Computed values

## La on Hf's site in a stack of amorphous HfO$_2$ between TiN(001) electrodes with 5.2 more O per nm², at interface 1, 2.9 Å away from the last atomic plane of the electrode, bonded to 1×N and 7×O, 8.6×10¹³ cm⁻²
HSE06 hybrid DFT results
remark: one site in one model; includes a wider rearrangement of the stack; only its sign was checked against measurements
ΔΦ$_B$,n (> 0 when the effective work function increases): -0.17 eV